DFT results

derived from the RPA on the spins' coupling (on r2SCAN+U's orbitals) predicts that orthorhombic VY3O6 in Cmc21, #36 (remark: too small to rank the orders) has a lead of the best antiparallel order over parallel spins by the RPA of -0.1 meV per magnetic atom. PBEsol gives the (11-21) surface plane of hexagonal NbTh2B6C3 in P6/mmm, #191 a surface energy of 2.1 J/m2. GW (G₀W₀@HSE06) predicts that Ca2Ta2O7 in Fd-3m has a calculated band gap of 4.9 eV. the Wannier-Mott model (on r2SCAN's masses and permittivity) gives rhombohedral MoLaN3 in R3c, #161 (remark: by the Wannier-Mott model) a calculated binding energy of the exciton that the optical gap counts of 0.07 eV. derived from G₀W₀@HSE06 predicts that monoclinic ZrTl2Se3 in P21/m, #11 has a widening of HSE06's gap by G0W0 of 0.38 eV. r²SCAN predicts that Na4Pt3O8 in R-3m has a bulk modulus of 99 GPa. r²SCAN predicts that diaspore (AlO(OH)) in Pnma has an energy of formation of -2.5 eV/atom. When AlO(OH) (Pnma) is measured, the formation enthalpy is -238.4 kcal/mol (diaspore). r²SCAN predicts that rhombohedral AuSiP in R3m, #160 has a bulk modulus of 87 GPa. HSE06 predicts that CuFeO(PO4) in Pnma has a calculated least direct gap of 3.67 eV. diffusion Monte Carlo on cohesion (with LDA's fixed nodes, against r2SCAN) gives orthorhombic Ba4P2O in Cmce, #64 a correction by diffusion Monte Carlo to the cohesive energy of -0.19 eV per atom. r²SCAN predicts that the (10-14) surface of LuGa(BO3)2 in R-3 has a surface energy of 0.9 J/m2. r²SCAN gives the (11-20) surface plane of rhombohedral Ga4Co2Mn in R-3m, #166 a surface energy of 1.5 J/m2. r²SCAN gives the (10-14) surface plane of rhombohedral HfYN2 in R-3m, #166 a surface energy of 1.4 J/m2. r²SCAN gives trigonal CrTlTe2 in P-3m1, #164 (remark: the magnetic order is undecided) a net moment of 0.0 μB/atom. r2SCAN+D4 predicts that the (430) surface plane of dimorphite (tetraarsenic trisulfide) has a surface energy of 0.1 J/m2. r2SCANh gives orthorhombic In4SeS5 in Pmmn, #59 a calculated least direct gap of 1.39 eV, a calculated band gap with spin-orbit coupling of 1.39 eV, a density of 4.717 g/cm³ and an energy above competing phases of 69 meV/atom. r²SCAN gives the (10-13) surface plane of 6H-Mn2ErBa3O9 a surface energy of 1.1 J/m2. r2SCAN+rVV10 gives rhombohedral Ba2Cs2O3 in R-3m, #166 a net moment of 0.0 μB/atom. HSE06 predicts that orthorhombic AlGaInSb3 in Imm2, #44 has a calculated least direct gap of 0.95 eV. r²SCAN predicts that DyIr3B2 in P6/mmm has a density of 15.81 g/cm³, an energy above competing phases of 5 meV/atom and a states at Fermi level of 0.28 per eV per atom. r²SCAN predicts that the (11-23) surface of Y4Mg3Tl in R-3m has a work function of 3.3 eV. r2SCAN+U gives CaLaCrVO6 in Pc a net moment of 0.0 μB/atom. r²SCAN predicts that the (231) surface plane of tetragonal IrZr4 in I4/m, #87 has a surface energy of 1.8 J/m2. r2SCAN, quasi-harmonic to first order predicts that hexagonal MoCr2Ba3O9 in P63/mmc, #194 has a mean linear thermal expansion at 300 K by r2SCAN of 9.8 10⁻⁶/K, a mean linear thermal expansion from 300 to 1000 K by r2SCAN of 11.0 10⁻⁶/K, a mean Grüneisen parameter at 300 K by r2SCAN of 1.60 and a thermal pressure coefficient at 300 K by r2SCAN of 4.01 MPa/K.